Simulation summary

compound & space group & theory & remark & energy of formation [eV/atom] \\
\hline
Ga3AlAsSb3 & Cm & DFT (LDA) & doubtful: it includes the strain energy of another functional's geometry & -0.17 \\
Hf$_{5}$NbAu$_{2}$ & #115 & r2SCAN+rVV10 & - & -0.30 \\